Relaxed structures from a DFT study of these cases:
- N on Si's site with added H near the interface of Si4O5N2 on Si(001)
- N on Si's site near the interface of Si4O5N2 on Si(001)

They can include metastable forms and reference structures, such as a clean host or a free molecule. Learned potentials proposed many of the starting structures, and made any amorphous part.

A periodic cell (H6N23O54Si153, charge +1), relaxed in r2SCAN:
236
Lattice="11.5491 0 0 0 11.5491 0 -0.5436 -0.5228 28.8671" pbc="T T T"
O 10.893 7.277 0.179
O 3.285 11.312 0.338
O 0.366 11.353 0.339
Si 10.269 11.419 0.514
Si 9.278 3.831 0.591
O 5.142 6.007 0.608
Si 4.929 11.237 0.628
Si 2.197 3.536 0.654
Si 4.564 7.519 0.658
Si 5.191 3.265 0.83
Si 9.444 7.43 1.008
Si 2.26 7.567 1.013
Si 1.828 11.341 1.135
Si 9.505 1.771 1.861
O 5.531 8.054 1.859
Si 5.46 5.215 2.048
Si 1.787 5.505 2.024
Si 9.515 9.567 1.964
Si 5.46 1.44 2.15
Si 1.834 1.814 2.252
Si 9.354 5.507 2.254
Si 5.513 9.647 2.294
Si 1.802 9.401 2.377
Si 7.513 1.689 3.348
Si 11.336 1.864 3.406
Si 11.397 5.528 3.429
Si 7.365 5.579 3.449
Si 7.587 9.631 3.417
Si 3.636 5.534 3.519
Si 11.316 9.442 3.501
Si 3.691 1.701 3.665
Si 3.667 9.544 3.746
Si 7.464 7.591 4.728
Si 7.422 3.646 4.805
Si 11.309 7.49 4.795
Si 11.315 11.438 4.76
Si 3.678 3.67 4.944
Si 11.346 3.686 4.88
Si 3.702 7.495 4.877
Si 7.494 11.417 4.903
Si 3.637 11.407 5.079
Si 9.385 7.513 6.145
Si 1.647 -0.096 6.242
Si 9.453 -0.1 6.191
Si 1.722 3.641 6.249
Si 9.372 3.687 6.174
Si 1.729 7.466 6.166
Si 5.619 7.51 6.238
Si 5.564 3.681 6.326
Si 5.571 11.305 6.385
Si 1.398 9.441 7.343
Si 9.342 5.613 7.542
Si 9.447 9.486 7.468
Si 5.592 1.725 7.639
Si 9.43 1.789 7.585
Si 1.658 5.588 7.574
Si 1.713 1.755 7.652
Si 5.517 5.668 7.698
Si 5.543 9.297 7.763
Si 11.274 5.602 8.907
Si 7.6 9.491 8.927
Si 3.667 1.633 8.967
Si 7.521 1.763 8.964
Si 11.343 1.77 8.968
Si 7.489 5.656 8.987
Si 3.476 5.811 9.044
Si 11.329 9.482 8.959
Si 4.236 8.768 9.821
N 3.12 7.345 9.964
Si -0.156 7.546 10.245
Si 7.536 -0.151 10.337
Si -0.16 -0.148 10.337
Si -0.194 3.687 10.303
Si 3.635 3.678 10.26
Si 7.504 3.698 10.287
Si 7.676 7.611 10.304
Si 3.677 11.156 10.343
Si 1.916 7.452 11.33
Si 1.755 3.61 11.647
Si 9.423 3.652 11.625
Si 5.564 3.778 11.608
Si 5.733 7.945 11.554
Si 1.789 -0.213 11.707
Si 5.594 -0.09 11.704
Si 9.471 -0.149 11.699
Si 9.558 7.613 11.67
Si 5.49 5.87 12.713
Si 1.802 5.603 12.863
Si 9.489 5.621 12.852
Si 1.935 9.343 12.942
Si 5.566 1.857 13.012
Si 1.757 1.723 13.069
Si 9.456 1.773 13.062
Si 9.525 9.508 13.092
Si 5.75 9.639 13.19
Si 7.476 5.861 13.97
Si -0.166 5.465 14.203
Si 3.708 5.73 14.254
Si -0.029 9.375 14.332
Si -0.166 1.695 14.444
Si 3.689 1.836 14.437
Si 7.491 1.773 14.377
Si 3.777 9.472 14.497
Si 7.666 9.68 14.576
Si 7.324 3.934 15.234
Si -0.094 7.363 15.514
Si 7.553 7.577 15.585
Si 3.629 3.857 15.706
Si -0.123 -0.273 15.777
Si 3.764 -0.089 15.8
Si -0.23 3.632 15.799
Si 3.755 7.5 15.857
Si 7.67 0.044 16.072
Si 9.08 3.896 16.701
Si 5.639 4.479 16.779
Si 9.512 7.096 16.762
Si 5.8 6.828 16.94
Si 1.709 6.898 16.925
Si 1.781 0.183 17.02
H 1.749 1.681 17.02
Si 1.726 4.394 17.056
Si 5.61 -0.029 17.305
N 9.316 5.443 17.397
Si 9.726 -0.035 17.462
O 8.311 2.782 17.712
O 1.386 7.863 18.221
O 5.391 10.123 18.2
O 6.063 3.969 18.316
N 5.664 1.364 18.408
N 9.789 7.649 18.398
O 10.287 1.133 18.503
O 2.016 3.717 18.531
O 6.298 6.992 18.498
O 9.485 10.25 18.45
Si 6.925 2.612 18.573
Si 9.719 6.021 18.938
Si 1.871 -0.043 19.36
Si 9.402 8.949 19.412
O 11.15 5.461 19.452
O 3.436 8.68 19.545
Si 4.451 9.95 19.544
N 3.587 -0.09 19.603
Si 1.827 8.388 19.683
Si 4.562 1.338 19.781
N 1.074 1.5 19.939
Si 7.152 7.071 19.879
Si 10.897 1.336 20.02
Si 1.949 3.053 20.019
N 7.816 8.671 20.008
O 7.45 2.311 20.065
N 8.501 5.934 20.112
N 1.21 10.004 20.055
N 3.507 2.536 20.567
O 1.374 7.115 20.672
O 10.389 9.036 20.749
O 7.583 -0.302 20.798
Si 0.461 5.715 20.814
O 5.43 9.713 20.807
O 10.624 0.006 20.888
O 10.178 2.514 20.881
H 6.155 6.84 20.925
O 1.344 4.308 20.956
Si 7.034 9.748 21.068
Si 7.081 1.192 21.209
Si -0.088 10.205 21.175
N 5.401 1.18 21.326
Si 9.027 5.654 21.722
N 10.763 5.88 22.028
H 2.942 0.517 22.076
Si 3.911 1.617 22.068
O 8.647 4.161 22.209
Si 9.282 2.68 22.25
O 8.027 1.66 22.431
O 8.103 6.694 22.554
O 7.327 9.269 22.603
O 0.534 10.379 22.674
Si 7.233 7.815 23.318
O 5.643 7.431 23.37
O 3.971 2.04 23.645
O 10.194 2.451 23.558
Si 10.96 6.159 23.723
H 1.236 4.701 23.758
O 10.799 7.741 24.09
Si 1.004 10.891 24.167
H 7.072 4.372 24.337
N 0.853 5.449 24.322
O 3.224 8.085 24.343
O 2.513 -0.065 24.362
O 9.643 5.529 24.457
O 0.052 0.554 24.645
Si 4.705 7.506 24.688
Si 3.584 1.037 24.91
Si 10.48 1.67 24.942
N 7.834 7.743 24.925
N 0.876 9.485 25.134
N 7.107 4.943 25.171
Si 8.382 6.078 25.317
O 4.907 0.262 25.433
O 4.597 6.019 25.37
Si 10.904 8.753 25.36
Si 2.191 8.495 25.547
O 9.786 9.912 25.458
O 9.194 0.921 25.589
N 5.375 8.608 25.832
O 10.97 2.783 25.997
Si 1.338 5.541 25.977
Si 7.057 8.824 26.041
N 7.266 10.546 26.037
O 3.026 1.951 26.125
Si 5.728 5.136 26.164
O 1.797 7.071 26.223
Si 8.891 11.021 26.248
O 2.471 4.469 26.415
Si 5.924 -0.089 26.663
O 10.876 7.911 26.74
O 2.953 9.366 26.668
N 5.093 3.665 26.801
N 8.863 6.143 26.948
Si 3.398 3.279 27.013
N -0.004 5.246 27.03
Si 4.448 9.089 27.179
O 6.485 1.288 27.316
Si -0.408 3.606 27.368
O 6.28 6.023 27.421
Si 10.449 6.505 27.436
O 7.451 8.371 27.561
O 9.211 11.039 27.848
Si 6.075 2.745 27.93
Si 7.614 6.782 27.945
N 5.089 10.53 27.894
O 0.719 2.813 28.206
O 4.374 7.881 28.238
O 9.898 3.574 28.377
O 7.428 3.442 28.483
H 1.19 7.291 28.529
N 3.189 2.967 28.733

A periodic cell (H6N23O54Si153, charge -1), relaxed in r2SCAN:
236
Lattice="11.5491 0 0 0 11.5491 0 -0.5436 -0.5228 28.8671" pbc="T T T"
O 10.917 7.266 0.165
O 0.41 11.288 0.304
O 3.313 11.27 0.339
Si 10.318 11.376 0.526
Si 9.313 3.801 0.601
O 5.159 5.988 0.602
Si 4.957 11.216 0.646
Si 2.199 3.521 0.667
Si 4.579 7.499 0.663
Si 5.194 3.25 0.841
Si 9.479 7.412 1.02
Si 2.281 7.542 1.033
Si 1.855 11.297 1.136
O 5.568 8.035 1.841
Si 9.592 1.734 1.858
Si 1.802 5.482 2.046
Si 9.568 9.534 1.997
Si 5.478 5.201 2.052
Si 5.491 1.421 2.15
Si 1.846 1.775 2.24
Si 9.395 5.482 2.254
Si 5.548 9.621 2.308
Si 1.831 9.373 2.402
Si 7.595 1.636 3.288
Si 7.398 5.552 3.438
Si 7.626 9.592 3.423
Si 11.393 1.803 3.473
Si 3.659 5.515 3.529
Si 11.421 5.515 3.467
Si 3.696 1.666 3.648
Si 11.36 9.399 3.552
Si 3.701 9.51 3.763
Si 7.547 3.573 4.722
Si 7.499 7.556 4.743
Si 11.38 11.376 4.846
Si 3.716 3.629 4.927
Si 11.437 3.666 4.913
Si 11.386 7.45 4.868
Si 3.71 7.462 4.91
Si 7.549 11.4 4.878
Si 3.632 11.39 5.078
Si 5.69 3.537 6.166
Si 9.453 3.654 6.18
Si 5.642 7.468 6.234
Si 9.418 7.489 6.162
Si 9.462 11.397 6.222
Si 1.81 3.679 6.32
Si 1.771 7.487 6.262
Si 5.601 11.287 6.309
Si 1.692 11.356 6.332
Si 5.759 5.463 7.479
Si 9.394 9.438 7.535
Si 1.732 1.737 7.641
Si 5.633 1.676 7.604
Si 9.454 1.754 7.596
Si 9.505 5.586 7.555
Si 1.903 5.629 7.716
Si 5.488 9.333 7.704
Si 1.725 9.396 7.662
Si 3.688 1.653 8.925
Si 7.599 5.567 8.915
Si 7.477 9.441 8.93
Si 11.302 9.483 8.916
Si 7.532 1.709 8.968
Si 11.366 1.772 8.98
Si 3.972 5.502 8.991
Si -0.117 5.647 8.962
Si 3.539 9.332 9.225
Si 7.27 7.509 10.225
Si -0.193 -0.16 10.335
Si 3.732 3.548 10.261
Si 7.51 3.646 10.284
Si -0.164 3.702 10.308
Si -0.186 7.618 10.301
Si 7.479 11.345 10.348
Si 3.666 11.359 10.36
N 3.416 8.123 10.56
Si 4.849 7.038 10.706
Si 1.922 7.778 11.532
Si 1.802 3.696 11.616
Si 9.43 3.651 11.615
Si 9.318 7.618 11.597
Si 9.425 -0.16 11.689
Si 1.746 -0.117 11.715
Si 5.596 3.623 11.673
Si 5.557 11.296 11.746
Si 5.373 5.771 12.656
Si 9.416 5.645 12.814
Si 1.805 5.719 12.826
Si 5.564 1.704 13.033
Si 5.632 9.333 13.047
Si 1.74 1.815 13.067
Si 9.42 1.771 13.052
Si 1.81 9.533 13.114
Si 9.385 9.495 13.082
Si 7.38 5.893 13.9
Si -0.205 5.542 14.139
Si 3.662 5.722 14.273
Si -0.201 1.747 14.424
Si 3.67 1.833 14.441
Si 7.466 1.767 14.398
Si -0.184 9.452 14.376
Si 3.763 9.51 14.499
Si 7.48 9.69 14.501
Si 7.252 3.961 15.191
Si -0.141 7.405 15.507
Si 7.491 7.599 15.539
Si -0.283 3.695 15.748
Si 3.588 3.852 15.714
Si -0.215 -0.199 15.8
Si 3.716 -0.08 15.818
Si 3.716 7.528 15.844
Si 7.618 0.025 16.065
Si 9.022 3.936 16.652
Si 9.451 7.119 16.731
Si 5.594 4.499 16.772
Si 5.761 6.844 16.92
Si 1.674 6.915 16.901
Si 1.724 0.207 17.012
H 1.691 1.706 17.037
Si 1.675 4.41 17.032
Si 5.568 -0.007 17.292
N 9.261 5.469 17.383
Si 9.65 0.015 17.478
O 8.272 2.815 17.678
O 1.358 7.873 18.215
O 5.367 10.153 18.218
O 6.032 3.992 18.316
N 5.628 1.39 18.403
N 9.739 7.672 18.38
O 10.213 1.169 18.547
Si 6.895 2.633 18.548
O 1.945 3.735 18.523
O 6.275 7.012 18.485
O 9.47 10.283 18.471
Si 9.682 6.044 18.912
Si 1.831 -0.024 19.343
O 11.115 5.489 19.439
Si 9.37 8.969 19.401
Si 4.42 9.976 19.546
N 3.549 -0.068 19.609
O 3.407 8.702 19.553
Si 1.798 8.405 19.668
Si 4.526 1.363 19.764
N 1.035 1.515 19.949
Si 7.125 7.089 19.862
Si 10.86 1.35 20.038
O 7.434 2.32 20.041
Si 1.905 3.069 20.006
N 7.786 8.69 20.01
N 1.177 10.018 20.046
N 8.477 5.952 20.105
N 3.468 2.56 20.558
O 1.347 7.133 20.667
O 10.36 9.045 20.746
O 7.552 -0.286 20.808
Si 0.433 5.735 20.794
O 5.395 9.735 20.818
O 10.602 0.021 20.919
O 10.158 2.53 20.913
H 6.136 6.853 20.917
O 1.311 4.328 20.951
Si 7.001 9.762 21.069
Si 7.049 1.215 21.189
Si -0.113 10.211 21.168
N 5.37 1.21 21.31
Si 9.009 5.671 21.708
N 10.744 5.89 22.019
H 2.907 0.542 22.073
Si 3.881 1.637 22.054
O 8.622 4.184 22.218
Si 9.245 2.697 22.264
O 7.978 1.689 22.425
O 8.098 6.712 22.553
O 7.298 9.282 22.606
O 0.527 10.365 22.667
Si 7.226 7.826 23.318
O 5.641 7.422 23.376
O 3.963 2.041 23.639
O 10.139 2.452 23.582
H 1.257 4.732 23.721
Si 10.955 6.161 23.711
O 10.799 7.744 24.078
Si 1.002 10.887 24.154
H 7.067 4.387 24.331
N 0.851 5.449 24.307
O 3.23 8.079 24.343
O 2.51 -0.064 24.359
O 9.643 5.534 24.455
O 0.043 0.551 24.616
Si 4.71 7.5 24.698
Si 3.587 1.034 24.905
Si 10.475 1.663 24.948
N 7.833 7.748 24.924
N 0.881 9.482 25.127
N 7.111 4.945 25.173
Si 8.383 6.084 25.318
O 4.91 0.252 25.426
O 4.604 6.014 25.383
Si 10.909 8.749 25.353
Si 2.195 8.491 25.546
O 9.791 9.908 25.456
O 9.208 0.911 25.626
N 5.377 8.604 25.836
O 11.002 2.772 25.988
Si 1.345 5.531 25.964
Si 7.058 8.819 26.049
N 7.272 10.541 26.041
O 3.038 1.946 26.125
Si 5.737 5.13 26.178
O 1.804 7.062 26.21
Si 8.9 11.005 26.27
O 2.479 4.458 26.399
Si 5.924 -0.098 26.665
O 10.889 7.902 26.727
O 2.956 9.361 26.664
N 5.103 3.66 26.81
N 8.872 6.148 26.943
Si 3.405 3.273 27.022
N 0.003 5.237 27.011
Si 4.449 9.08 27.188
O 6.482 1.282 27.308
Si -0.396 3.598 27.362
O 6.3 6.016 27.429
Si 10.462 6.497 27.428
O 7.456 8.364 27.565
Si 6.08 2.733 27.949
N 5.098 10.517 27.893
O 9.225 10.993 27.863
Si 7.634 6.777 27.961
O 0.727 2.813 28.207
O 4.37 7.861 28.229
O 9.892 3.57 28.34
O 7.44 3.405 28.512
H 1.218 7.259 28.543
N 3.191 2.956 28.735

A periodic cell (H6N23O54Si153, charge +1), relaxed in HSE06:
236
Lattice="11.5491 0 0 0 11.5491 0 -0.5436 -0.5228 28.8671" pbc="T T T"
O 10.915 7.277 0.174
O 3.297 11.326 0.365
O 0.386 11.365 0.359
Si 9.305 3.824 0.604
O 5.148 6.028 0.628
Si 4.938 11.248 0.641
Si 10.295 11.429 0.55
Si 2.195 3.557 0.668
Si 4.575 7.538 0.687
Si 5.176 3.282 0.84
Si 9.476 7.443 1.01
Si 2.274 7.582 1.047
Si 1.843 11.355 1.159
Si 9.572 1.789 1.908
O 5.547 8.071 1.88
Si 9.556 9.575 1.99
Si 5.463 5.231 2.061
Si 1.799 5.519 2.05
Si 5.477 1.458 2.162
Si 9.383 5.514 2.249
Si 1.848 1.832 2.27
Si 5.53 9.665 2.308
Si 1.816 9.418 2.405
Si 7.554 1.719 3.337
Si 7.388 5.596 3.437
Si 7.613 9.652 3.411
Si 11.392 1.854 3.498
Si 3.647 5.561 3.533
Si 11.409 5.551 3.452
Si 11.341 9.454 3.545
Si 3.703 1.726 3.672
Si 3.687 9.567 3.761
Si 7.497 7.607 4.713
Si 7.472 3.671 4.799
Si 11.352 7.493 4.827
Si 11.404 3.726 4.926
Si 3.697 7.513 4.893
Si 11.394 11.418 4.857
Si 7.557 11.455 4.878
Si 3.7 3.696 4.95
Si 3.641 11.44 5.083
Si 9.402 7.528 6.143
Si 9.475 -0.11 6.218
Si 9.414 3.7 6.189
Si 1.732 7.533 6.198
Si 5.641 7.557 6.196
Si 1.788 3.714 6.317
Si 5.602 3.707 6.297
Si 1.716 11.391 6.346
Si 5.616 11.388 6.301
Si 9.414 5.632 7.547
Si 9.44 9.471 7.512
Si 1.729 1.779 7.644
Si 5.618 1.766 7.621
Si 9.453 1.791 7.59
Si 5.611 5.702 7.644
Si 1.752 9.393 7.637
Si 5.579 9.407 7.644
Si 1.768 5.7 7.664
Si 3.679 1.75 8.935
Si 11.341 5.636 8.933
Si 7.543 9.486 8.916
Si 11.346 9.489 8.905
Si 7.535 1.757 8.957
Si 11.362 1.782 8.973
Si 7.538 5.631 8.96
Si 3.683 5.893 9.107
Si 3.655 9.219 9.095
Si -0.113 7.593 10.247
Si -0.175 -0.162 10.316
Si 7.521 -0.165 10.324
Si -0.175 3.703 10.299
Si 3.683 3.738 10.288
Si 7.518 3.682 10.28
N 3.664 7.598 10.262
Si 7.465 7.581 10.263
Si 3.659 11.314 10.308
Si 2.009 7.572 11.446
Si 5.314 7.616 11.417
Si 9.435 3.649 11.613
Si 1.771 3.656 11.637
Si 5.597 3.668 11.632
Si 9.464 7.614 11.617
Si 1.765 -0.16 11.685
Si 5.562 -0.162 11.662
Si 9.454 -0.154 11.679
Si 9.473 5.63 12.816
Si 5.459 5.708 12.771
Si 1.829 5.634 12.871
Si 5.556 1.751 13.017
Si 9.44 1.766 13.044
Si 1.874 9.433 12.996
Si 5.543 9.473 13.024
Si 1.749 1.76 13.058
Si 9.45 9.489 13.057
Si 7.473 5.844 13.956
Si -0.18 5.502 14.17
Si 3.691 5.674 14.305
Si -0.12 9.389 14.331
Si -0.184 1.714 14.42
Si 7.476 1.745 14.365
Si 3.671 1.814 14.432
Si 7.524 9.6 14.45
Si 3.712 9.458 14.514
Si 7.292 3.912 15.213
Si -0.12 7.373 15.513
Si 7.517 7.551 15.562
Si 3.602 3.81 15.733
Si -0.162 -0.25 15.758
Si 3.73 -0.102 15.8
Si -0.256 3.652 15.763
Si 3.736 7.475 15.858
Si 7.603 -0.018 16.01
Si 9.051 3.894 16.676
Si 5.615 4.46 16.769
Si 9.479 7.083 16.751
Si 5.781 6.806 16.938
Si 1.688 6.882 16.914
Si 1.745 0.181 17.005
H 1.724 1.681 16.979
Si 1.692 4.38 17.043
Si 5.571 -0.041 17.291
Si 9.686 -0.052 17.438
N 9.288 5.433 17.391
O 8.283 2.756 17.663
O 1.388 7.844 18.212
O 5.361 10.118 18.188
O 6.052 3.948 18.297
N 5.637 1.354 18.382
N 9.752 7.638 18.381
O 9.462 10.226 18.414
O 10.243 1.105 18.494
Si 6.907 2.588 18.543
O 1.957 3.708 18.52
O 6.301 6.98 18.483
Si 9.693 6.016 18.932
Si 1.847 -0.049 19.346
Si 9.382 8.942 19.397
O 11.124 5.467 19.451
O 3.423 8.676 19.543
Si 4.431 9.951 19.536
N 3.564 -0.093 19.582
Si 1.818 8.377 19.673
Si 4.537 1.337 19.759
N 1.043 1.487 19.918
Si 7.141 7.071 19.874
Si 10.867 1.313 20.006
O 7.442 2.283 20.027
Si 1.913 3.043 20.006
N 7.8 8.673 20.001
N 1.199 9.993 20.037
N 8.487 5.938 20.116
N 3.475 2.527 20.543
O 1.363 7.107 20.659
O 10.384 9.027 20.719
O 7.561 -0.308 20.808
Si 0.442 5.715 20.807
O 5.413 9.718 20.793
O 10.614 -0.018 20.872
O 10.157 2.48 20.884
O 1.316 4.303 20.942
H 6.135 6.846 20.914
Si 7.014 9.743 21.066
Si 7.06 1.191 21.188
Si -0.093 10.19 21.162
N 5.38 1.192 21.292
Si 9.019 5.659 21.726
Si 3.894 1.615 22.048
N 10.754 5.896 22.027
H 2.932 0.51 22.059
O 8.657 4.159 22.197
Si 9.264 2.67 22.251
O 7.987 1.676 22.413
O 8.083 6.69 22.552
O 7.303 9.258 22.595
O 0.537 10.368 22.656
Si 7.218 7.811 23.321
O 5.632 7.426 23.381
O 3.971 2.029 23.624
O 10.154 2.427 23.568
H 1.244 4.736 23.738
Si 10.952 6.173 23.724
O 10.788 7.751 24.099
Si 1.006 10.885 24.152
N 0.842 5.458 24.319
O 2.506 -0.052 24.352
H 7.073 4.374 24.362
O 9.632 5.543 24.446
O 3.231 8.081 24.356
O 0.04 0.539 24.616
Si 4.71 7.508 24.708
Si 3.589 1.038 24.901
Si 10.48 1.655 24.948
N 7.822 7.751 24.925
N 0.883 9.481 25.123
N 7.113 4.952 25.189
Si 8.381 6.093 25.32
O 4.906 0.256 25.427
O 4.614 6.027 25.398
Si 10.912 8.755 25.372
O 9.79 9.904 25.508
O 9.212 0.91 25.627
Si 2.194 8.489 25.554
N 5.374 8.618 25.846
O 11.002 2.764 25.992
Si 1.338 5.537 25.971
Si 7.056 8.832 26.049
O 3.052 1.963 26.116
N 7.27 10.554 26.059
Si 5.742 5.145 26.19
O 1.803 7.063 26.222
Si 8.897 11.018 26.292
O 2.471 4.464 26.402
Si 5.916 -0.085 26.667
O 10.908 7.904 26.742
O 2.95 9.355 26.678
N 5.101 3.678 26.823
N 8.877 6.166 26.944
Si 3.405 3.287 27.015
N -0.004 5.237 27.019
Si 4.446 9.095 27.195
O 6.46 1.295 27.318
Si -0.409 3.598 27.361
O 6.306 6.023 27.446
Si 10.465 6.504 27.435
O 7.457 8.377 27.563
N 5.081 10.539 27.9
O 9.209 11.043 27.892
Si 6.068 2.745 27.953
Si 7.638 6.797 27.951
O 0.701 2.829 28.237
O 9.87 3.564 28.332
O 4.378 7.9 28.265
O 7.419 3.402 28.548
H 1.211 7.289 28.558
N 3.18 2.982 28.735

A periodic cell (H6N23O54Si153, charge +1), relaxed in HSE06:
236
Lattice="11.5491 0 0 0 11.5491 0 -0.5436 -0.5228 28.8671" pbc="T T T"
O 10.915 7.263 0.17
O 0.391 11.325 0.341
O 3.301 11.297 0.361
Si 10.3 11.398 0.533
Si 9.306 3.807 0.602
O 5.152 6.01 0.622
Si 4.943 11.226 0.635
Si 2.197 3.539 0.664
Si 4.576 7.519 0.681
Si 5.179 3.267 0.836
Si 9.474 7.425 1.003
Si 2.276 7.561 1.042
Si 1.843 11.324 1.147
Si 9.576 1.752 1.88
O 5.547 8.049 1.878
Si 1.798 5.499 2.046
Si 9.558 9.551 1.986
Si 5.484 1.435 2.147
Si 5.467 5.214 2.055
Si 9.382 5.5 2.248
Si 1.845 1.803 2.254
Si 5.533 9.643 2.306
Si 1.818 9.395 2.404
Si 7.571 1.669 3.31
Si 7.387 5.58 3.437
Si 7.617 9.623 3.409
Si 11.385 1.807 3.476
Si 3.649 5.54 3.523
Si 11.409 5.537 3.45
Si 11.341 9.428 3.54
Si 3.703 1.681 3.649
Si 3.689 9.545 3.759
Si 7.512 3.623 4.748
Si 7.496 7.588 4.726
Si 11.356 7.477 4.839
Si 3.705 3.655 4.912
Si 11.373 3.685 4.885
Si 3.698 7.489 4.887
Si 7.559 11.423 4.877
Si 11.396 11.385 4.857
Si 3.644 11.413 5.088
Si 1.764 3.61 6.238
Si 5.64 3.596 6.21
Si 9.414 3.689 6.197
Si 1.747 7.525 6.204
Si 5.628 7.541 6.204
Si 9.404 7.521 6.155
Si 9.477 11.421 6.217
Si 5.621 11.325 6.305
Si 1.717 11.332 6.35
Si 5.703 5.591 7.522
Si 9.441 9.464 7.525
Si 1.716 1.73 7.634
Si 5.635 1.713 7.609
Si 9.453 1.776 7.589
Si 1.684 5.607 7.555
Si 9.414 5.632 7.566
Si 1.78 9.365 7.692
Si 5.553 9.375 7.696
Si 3.691 5.249 8.668
Si 3.681 1.669 8.899
Si 7.542 9.483 8.924
Si 11.347 9.486 8.914
Si 7.54 1.746 8.963
Si 11.359 1.772 8.978
Si 7.531 5.632 8.985
Si 11.345 5.638 8.961
Si 3.655 9.259 9.222
Si -0.172 -0.161 10.33
Si 7.517 -0.166 10.338
Si 3.682 3.578 10.295
Si -0.179 3.697 10.302
Si 7.521 3.676 10.282
Si -0.066 7.614 10.279
Si 7.419 7.601 10.293
Si 3.658 11.347 10.33
N 3.662 7.973 10.539
Si 2.076 7.705 11.496
Si 5.252 7.742 11.47
Si 1.761 3.694 11.641
Si 5.604 3.705 11.634
Si 9.434 3.663 11.624
Si 9.464 7.626 11.608
Si 1.761 -0.123 11.711
Si 5.563 -0.129 11.687
Si 9.453 -0.143 11.689
Si 9.474 5.651 12.821
Si 5.441 5.774 12.75
Si 1.855 5.702 12.851
Si 5.559 1.791 13.031
Si 1.745 1.802 13.073
Si 9.438 1.781 13.053
Si 1.838 9.495 13.064
Si 5.571 9.527 13.086
Si 9.446 9.502 13.067
Si 7.459 5.867 13.943
Si -0.16 5.533 14.155
Si 3.697 5.699 14.312
Si -0.188 1.745 14.432
Si 3.671 1.847 14.445
Si 7.478 1.774 14.379
Si -0.142 9.435 14.37
Si 3.709 9.505 14.541
Si 7.536 9.641 14.482
Si 7.292 3.944 15.217
Si -0.119 7.396 15.516
Si 7.516 7.572 15.559
Si 3.604 3.841 15.744
Si -0.179 -0.209 15.785
Si 3.724 -0.063 15.822
Si -0.253 3.69 15.762
Si 3.737 7.506 15.864
Si 7.608 0.016 16.032
Si 9.053 3.921 16.677
Si 9.478 7.103 16.748
Si 5.618 4.487 16.778
Si 5.781 6.832 16.939
Si 1.69 6.907 16.918
Si 1.736 0.219 17.018
H 1.705 1.718 16.997
Si 1.694 4.407 17.05
Si 5.57 -0.009 17.301
N 9.289 5.457 17.393
Si 9.677 -0.013 17.459
O 8.286 2.784 17.667
O 1.386 7.869 18.217
O 5.365 10.147 18.198
O 6.059 3.977 18.306
N 5.639 1.385 18.392
N 9.748 7.664 18.38
O 9.458 10.256 18.427
O 10.236 1.138 18.519
O 1.957 3.73 18.526
O 6.303 7.006 18.486
Si 6.912 2.616 18.55
Si 9.696 6.042 18.931
Si 1.848 -0.023 19.354
O 11.129 5.495 19.448
Si 9.38 8.966 19.399
O 3.424 8.701 19.546
Si 4.431 9.976 19.542
N 3.565 -0.067 19.588
Si 1.82 8.401 19.676
Si 4.538 1.363 19.764
N 1.045 1.511 19.932
Si 7.144 7.09 19.875
Si 10.87 1.337 20.024
O 7.448 2.301 20.034
Si 1.915 3.067 20.013
N 7.8 8.692 20.009
N 1.2 10.017 20.042
N 8.491 5.957 20.115
N 3.475 2.55 20.554
O 1.364 7.132 20.664
O 10.384 9.047 20.72
O 7.562 -0.29 20.821
Si 0.445 5.738 20.806
O 5.411 9.739 20.801
O 10.618 0.004 20.889
O 10.161 2.504 20.901
O 1.32 4.328 20.947
H 6.139 6.86 20.916
Si 7.012 9.76 21.074
Si 7.06 1.21 21.194
Si -0.093 10.207 21.165
N 5.38 1.213 21.298
Si 9.022 5.672 21.722
N 10.756 5.905 22.025
H 2.93 0.524 22.061
Si 3.892 1.629 22.053
O 8.653 4.176 22.203
Si 9.26 2.687 22.261
O 7.983 1.695 22.423
O 8.088 6.703 22.552
O 7.296 9.268 22.602
O 0.535 10.368 22.661
Si 7.217 7.816 23.319
O 5.633 7.423 23.378
O 3.97 2.035 23.632
O 10.149 2.436 23.578
H 1.259 4.744 23.725
Si 10.956 6.17 23.722
O 10.795 7.746 24.099
Si 1.004 10.886 24.154
H 7.072 4.375 24.35
N 0.844 5.45 24.317
O 2.505 -0.052 24.352
O 9.636 5.541 24.445
O 3.229 8.073 24.354
O 0.037 0.539 24.619
Si 4.709 7.499 24.703
Si 3.587 1.036 24.9
Si 10.475 1.653 24.949
N 7.822 7.746 24.924
N 0.884 9.48 25.126
N 7.114 4.945 25.182
Si 8.381 6.089 25.314
O 4.903 0.249 25.427
O 4.613 6.017 25.39
Si 10.913 8.751 25.37
O 9.789 9.898 25.493
O 9.207 0.904 25.625
Si 2.193 8.483 25.551
N 5.373 8.605 25.843
O 10.994 2.758 25.998
Si 1.339 5.53 25.968
Si 7.054 8.823 26.048
O 3.05 1.956 26.119
N 7.267 10.544 26.052
Si 5.743 5.136 26.182
O 1.801 7.058 26.219
Si 8.895 11.008 26.28
O 2.473 4.46 26.405
Si 5.915 -0.096 26.662
O 10.905 7.902 26.743
O 2.95 9.345 26.677
N 5.103 3.67 26.819
N 8.876 6.158 26.939
Si 3.406 3.281 27.014
N -0.004 5.232 27.016
Si 4.446 9.082 27.191
O 6.461 1.283 27.316
Si -0.409 3.595 27.362
O 6.305 6.013 27.44
Si 10.464 6.498 27.429
O 7.453 8.368 27.563
Si 6.071 2.735 27.947
Si 7.636 6.786 27.945
N 5.085 10.524 27.896
O 9.211 11.019 27.879
O 0.704 2.821 28.232
O 9.877 3.565 28.342
O 4.377 7.888 28.263
O 7.423 3.388 28.543
H 1.212 7.27 28.554
N 3.183 2.97 28.734
